Computed values

Calculations on LaAlCl6 [C2] with HSE06+D3 (remark: doubtful: two programs disagree under rev-vdW-DF2) yield a calculated band gap of 5.84 eV.
With rMS-RPBEl, we obtain for Ti2ZrSe5Te [P3m1] a density of states within about 0.2 eV of the Fermi level of 0.228 states/eV per atom.
Calculations on MoSi3C4 [Amm2, #38] (under 6 GPa) with r2SCAN yield a lattice constant a of 3.037 Å, a lattice constant b of 6.308 Å, a lattice constant c of 9.027 Å, a density of 4.383 g/cm³, a mean distance to the nearest neighbour of 1.885 Å and a mean distance from the Mo site to its 4 nearest neighbours of 2.022 Å.
Calculations on the hafnium cobalt germanide Hf2CoGe2 [C2/m, #12] (under 15 GPa) with r2SCAN yield a lattice constant a of 9.512 Å, a lattice constant b of 3.834 Å, a density of 12.43 g/cm³, a mean distance to the nearest neighbour of 2.418 Å and a mean distance from the Hf site to its first shell of neighbours of 2.878 Å.
With r2SCAN, we obtain for FrNa2LiCu2P2 [C2/m, #12] an onset of strong absorption (10 per μm) of 1.570 eV, a reflectance at 589 nm of 28.61 %, a refractive index at 589 nm of 3.000, an extinction coefficient at 589 nm of 0.899, a refractive index at 193 nm of 1.204 and an extinction coefficient at 193 nm of 1.336.
With optB88-vdW, we obtain for ordered Pd5Se0.5S3.5 [P1, #1] (uniaxial strain ε = +2% along [010]) a density of states within about 0.4 eV of the Fermi level of 0.451 states/eV per atom.
Calculations on K4NaLiB2P4 [Cm, #8] with PBEsol+D3 yield a calculated smallest direct gap of 1.952 eV.
Calculations on the lithium zirconium iridium silicide LiZrIrSi [F-43m, #216] with PBEsol yield an electron effective mass of 0.44 electron masses.
Calculations on As2SSe2 [R-3m, #166] (under 2 GPa) with HSE06+D3(BJ) yield a calculated band gap of 0.51 eV. Experimentally, As2SSe2 (amorphous) at ambient pressure has an optical gap of 1.94 eV.
With r2SCAN, we obtain for intermetallic TaW4Ru4 [I4/mmm, #139] a calculated band gap of 0.00 eV.
With PBEsol+D3, we obtain for BaAl4 [I4/mmm] (-0.75% biaxial strain in the (001) plane) a volume of 22.3 Å³ per atom.
Calculations on the lanthanum thallium telluride LaTlTe2 [R-3m, #166] with MACE-MPA-0 (machine-learned potential) (remark: without LO-TO splitting) yield a highest zone-center phonon of 122 cm⁻¹.
With BLYP, we obtain for intermetallic Ni7Pt2 [P-62m, #189] a density of states within about 0.2 eV of the Fermi level of 1.742 states/eV per atom, a spin polarisation near the Fermi level of -75.58 % and a largest spin moment on one atom of 0.751 μB.
Calculations on HfTa3SiC2 [Cmcm] with MACE-MPA-0 (machine-learned potential) (remark: without LO-TO splitting) yield a highest zone-center phonon of 683 cm⁻¹.
With HSE06+BSE, we obtain for the radium titanium fluoride RaTiF6 [R-3m, #166] a binding energy of the lowest direct exciton of 3.321 eV, an energy of the lowest bright exciton of 4.115 eV and a refractive index at 589 nm with excitons of 1.630.
Calculations on the ruthenium oxide RuO2 [C2/m, #12] (under biaxial strain of +0.5% in the (001) plane) with r2SCAN yield a lattice constant a of 14.02 Å, a lattice constant b of 3.114 Å, a lattice constant c of 4.610 Å, a density of 6.597 g/cm³, a mean distance to the nearest neighbour of 1.938 Å and a shortest distance from O to its first shell of neighbours of 1.912 Å. In experiments on unstrained RuO2 (tetragonal, P42/mnm), the density is 6970 kg/m³ (298 K).